First-principles data

When LiCl (space group P63mc) is calculated with the RPA on a second structure type (on r2SCAN's orbitals), the relative energy of the rock-salt form by the RPA is -3 meV per atom.